Calculated properties

At the MACE-MPA-0 (machine-learned potential) level, ordered Hf0.25Zr0.5Ti0.25N (R3m) shows a single-crystal elastic constant C44 of 147.1 GPa and a Poisson's ratio (Voigt–Reuss–Hill average) of 0.281.

At the SevenNet-0 (machine-learned potential) level, ordered Na0.5Li0.5TaO3 (R3) shows a single-crystal elastic constant C44 of 17.27 GPa, a maximum phonon frequency at Γ (simulation cell) of 761.1 cm-1, a Poisson's ratio (Voigt–Reuss–Hill average) of 0.304, a longitudinal sound velocity v_l (polycrystalline) of 4.136 km/s, a polycrystalline transverse sound velocity of 2.193 km/s and a Θ_D (elastic) of 315.0 K.

According to r2SCAN meta-GGA, La3ScGe3 (P-6m2) has a single-crystal elastic constant C44 of 40.45 GPa, a Poisson's ratio (Voigt–Reuss–Hill average) of 0.287, a longitudinal sound velocity v_l (polycrystalline) of 4.186 km/s, a polycrystalline transverse sound velocity of 2.287 km/s and a Θ_D (elastic) of 247.3 K.

According to SevenNet-l3i5 (machine-learned potential), Hf3TiC4 (R-3m) has a single-crystal elastic constant C44 of 188.2 GPa, a Poisson's ratio (Voigt–Reuss–Hill average) of 0.210, a longitudinal sound velocity v_l (polycrystalline) of 6.596 km/s, a polycrystalline transverse sound velocity of 3.997 km/s and a Θ_D (elastic) of 574.8 K.

At the DFT-LDA level, Ag2HgSiTe4 (I-42m) (remark: doubtful) shows a single-crystal elastic constant C44 of 23.56 GPa, a Poisson's ratio (Voigt–Reuss–Hill average) of 0.369, a longitudinal sound velocity v_l (polycrystalline) of 3.354 km/s, a polycrystalline transverse sound velocity of 1.526 km/s and a Θ_D (elastic) of 165.9 K.

According to SevenNet-l3i5 (machine-learned potential), Ba3HfTi2O9 (P-3m1) has a single-crystal elastic constant C44 of 93.13 GPa, a Poisson's ratio (Voigt–Reuss–Hill average) of 0.248, a longitudinal sound velocity v_l (polycrystalline) of 6.536 km/s, a polycrystalline transverse sound velocity of 3.781 km/s and a Θ_D (elastic) of 522.5 K.

According to SevenNet-l3i5 (machine-learned potential), InAl2GaO6 (R3) has a single-crystal elastic constant C44 of 87.29 GPa, a maximum phonon frequency at Γ (simulation cell) of 681.1 cm-1, a mixing enthalpy with respect to R3 InAl3O6 and R3 InGa3O6 of 1.565 meV atom⁻¹, a Poisson's ratio (Voigt–Reuss–Hill average) of 0.282, a longitudinal sound velocity v_l (polycrystalline) of 7.645 km/s and a polycrystalline transverse sound velocity of 4.214 km/s.

According to PET-OMat-S (machine-learned potential), CoRhAg2Cu4 (P4/nmm) has a single-crystal elastic constant C44 of 73.47 GPa and a maximum phonon frequency at Γ (simulation cell) of 223.9 cm-1.

At the PET-OMat-S (machine-learned potential) level, TaNbC (P3m1) shows a single-crystal elastic constant C44 of 77.25 GPa and a Poisson's ratio (Voigt–Reuss–Hill average) of 0.301.

At the SevenNet-l3i5 (machine-learned potential) level, PtCdPb (P4/nmm) shows a single-crystal elastic constant C44 of 15.24 GPa.

According to MACE-MPA-0 (machine-learned potential), Ge3Sn3N8 (P-6) has a single-crystal elastic constant C44 of 38.71 GPa and a maximum phonon frequency at Γ (simulation cell) of 729.2 cm-1.

According to MACE-MPA-0 (machine-learned potential), Nb5C2N3 (P-6m2) has a single-crystal elastic constant C44 of 82.01 GPa and a Poisson's ratio (Voigt–Reuss–Hill average) of 0.347.

At the PET-OMat-S (machine-learned potential) level, ordered Sn0.5Si0.5C (R3m) shows a single-crystal elastic constant C44 of 103.7 GPa.

According to PET-OMat-S (machine-learned potential), MgPbSSe (R3m) has a single-crystal elastic constant C44 of 35.25 GPa, a Poisson's ratio (Voigt–Reuss–Hill average) of 0.276, a longitudinal sound velocity v_l (polycrystalline) of 3.984 km/s, a polycrystalline transverse sound velocity of 2.218 km/s and a Θ_D (elastic) of 255.5 K.

At the GFN1-xTB (tight binding) level, Ga6PAs5 (P3m1) shows a single-crystal elastic constant C44 of 23.72 GPa, a Poisson's ratio (Voigt–Reuss–Hill average) of 0.282 and a Vickers hardness (empirical model) of 4.523 GPa.

According to PET-OMAD-S (machine-learned potential), ScVNO (R3m) has a single-crystal elastic constant C44 of 146.7 GPa, a Poisson's ratio (Voigt–Reuss–Hill average) of 0.251, a longitudinal sound velocity v_l (polycrystalline) of 8.375 km/s, a polycrystalline transverse sound velocity of 4.830 km/s and a Θ_D (elastic) of 749.1 K.

At the PET-OMat-S (machine-learned potential) level, CdSnSb2 (R3m) shows a single-crystal elastic constant C44 of 9.62 GPa.

According to MACE-MPA-0 (machine-learned potential), Hf12CoAgBi4 (P-62m) has a single-crystal elastic constant C44 of 67.62 GPa, a maximum phonon frequency at Γ (simulation cell) of 232.2 cm-1, a mixing enthalpy with respect to P-62m Hf6CoBi2 and P-62m Hf6AgBi2 of -10.73 meV atom⁻¹, a Poisson's ratio (Voigt–Reuss–Hill average) of 0.318, a longitudinal sound velocity v_l (polycrystalline) of 3.621 km/s and a polycrystalline transverse sound velocity of 1.872 km/s.

According to DFT (PBE), chalcopyrite CuAlSe2 (I-42d) has a single-crystal elastic constant C44 of 39.20 GPa, a Poisson's ratio (Voigt–Reuss–Hill average) of 0.305, a longitudinal sound velocity v_l (polycrystalline) of 4.699 km/s, a polycrystalline transverse sound velocity of 2.490 km/s and a Θ_D (elastic) of 294.6 K.

At the PET-OMat-S (machine-learned potential) level, ordered Ge0.9Si0.1 (R3m) shows a single-crystal elastic constant C44 of 39.64 GPa.

At the PET-OMat-S (machine-learned potential) level, InGa3Al2Sb6 (P3m1) shows a single-crystal elastic constant C44 of 21.07 GPa, a Poisson's ratio (Voigt–Reuss–Hill average) of 0.258 and a Vickers hardness (empirical model) of 3.691 GPa.

At the PET-MAD-S 1.6+D3(BJ) (machine-learned potential) level, CsLaNF (R3m) shows a single-crystal elastic constant C44 of 18.45 GPa.

At the PET-OMat-S (machine-learned potential) level, Na4BaS2I2 (P4/mmm) shows a single-crystal elastic constant C44 of 5.92 GPa and a Poisson's ratio (Voigt–Reuss–Hill average) of 0.302.

According to PET-OMat-S (machine-learned potential), VMnAlC (P-6m2) has a single-crystal elastic constant C44 of 112.6 GPa.